Calculated properties

DFT-PBE run on LaInSb (I41md), at 2 GPa finished: V/N = 30.3 A^3/atom
DFT (r2SCAN) run on MnCu2F6 (P21/c) finished: max. atomic spin moment m_s = 4.450 Bohr magnetons
r2SCAN+D3(BJ) run on Al8Se5S3 (P3m1) finished: formation energy from the elements = -0.90 eV atom⁻¹
GLLB-SC run on SnZnS2 (R3m), -2.4% biaxial strain parallel to (0001) finished: theoretical minimum vertical band gap = 2.346 eV
MACE-MPA-0 (machine-learned potential) run on Cs4Pb3GeBr12 (Im-3m) finished: lowest zone-center optical phonon frequency (negative if imaginary) = -63.18 cm-1
DFT-PBE run on In2O (Pn-3m) (remark: doubtful) finished: theoretical density = 6.001 g/cc; vs expt.: In2O (phase not stated): density = 6.99 g/cm³
PBE+D3(BJ) run on MoVSSe3 (P3m1), +2% biaxial strain in the (0001) plane finished: V/N = 19.3 A^3/atom
DFT-PBEsol run on Mg3ZnO4 (P3m1) finished: hole effective mass m_h* harmonically averaged over directions = 1.008 m_0
DFT (r2SCAN) run on YGa2N3 (P3m1) finished: m_e* = 0.20 m_0
SevenNet-l3i5 (machine-learned potential) run on Pb2SeTe (R-3m) finished: V/N = 32.6 A^3/atom
DFT-PBEsol run on Ba2TiSnO6 (Pmm2), -0.5% biaxial strain parallel to (010) finished: unit-cell parameter a = 4.034 Å, b-axis lattice constant = 8.094 Å, c-axis lattice parameter = 4.082 Å, theoretical density = 6.693 g/cc, average nearest-neighbor distance = 2.132 Å, smallest first-neighbour distance of tin = 2.017 Å
MS2 run on TaNbCN (P3m1) finished: density of states N(E) averaged over approximately E_F ± 0.2 eV = 0.588 states/eV per atom
MS2 run on PbSiC2 (I-42d) (remark: doubtful: it includes the strain energy of another functional's geometry) finished: formation energy from the elements = 0.64 eV atom⁻¹
DFT-PBEsol run on K2PtC2 (P-3m1), +1% biaxial strain parallel to (0001) (remark: doubtful: the differences between the cells may be largely numerical noise or rounding) finished: hole effective mass m_h* harmonically averaged over directions = 0.456 m_0
WC run on CrP (P63/mmc) finished: density of states N(E) averaged over approximately E_F ± 0.2 eV = 0.627 states/eV per atom, ⟨v_F⟩ = 3.495 10⁵ m/s
revTPSS run on WMoS3Se (P3m1), (0001) biaxial strain, ε_∥ = -2.25%, ε_⊥ = 0 finished: theoretical bandgap energy = 0.73 eV
DFT-PBE run on LuSiGeNbO8 (I-4m2) finished: unit-cell parameter a = 6.741 Å, c-axis lattice parameter = 6.124 Å, theoretical density = 5.926 g/cc, average nearest-neighbor distance = 1.777 Å, smallest first-neighbour distance of silicon = 1.642 Å, maximum distance from Si to its first-shell neighbors = 1.642 Å
MS2 run on beta1-Cu3Al finished: V/N = 12.0 A^3/atom
CHGNet 0.3.0 (machine-learned potential) run on Ti4InAlO2 (P-6m2), +0.8% biaxial strain parallel to (10-10) finished: strain energy per atom = 0.613 meV per atom, average in-plane normal stress (+ tensile, − compressive) = 0.919 GPa
HSE06@PBE run on In4SiGe3O14 (R-3m), under uniaxial strain of -3% in the [1-100] direction finished: theoretical minimum vertical band gap = 2.855 eV
PW91 run on chalcopyrite CuAlS2, under uniaxial strain of -2% in the [001] direction finished: theoretical minimum vertical band gap = 1.673 eV; vs expt.: unstrained CuAlS2 (chalcopyrite, I-42d): band gap = 3.5 eV (direct)
DFT-PBE run on LiNbO3-type LiTaO3, under uniaxial strain of -1.5% in the [11-20] direction finished: hole effective mass m_h* harmonically averaged over directions = 1.882 m_0, strain energy per atom = 1.469 meV per atom, longitudinal stress in uniaxial tension (+) or compression (−) = -2.920 GPa
PET-OMAD-S (machine-learned potential) run on Al2TeSe, free-standing 2D crystal finished: average in-plane Young's modulus of the sheet = 56.27 N/m
DFT-PBE run on PbS, free-standing 2D crystal finished: VBM depth below vacuum = 4.49 eV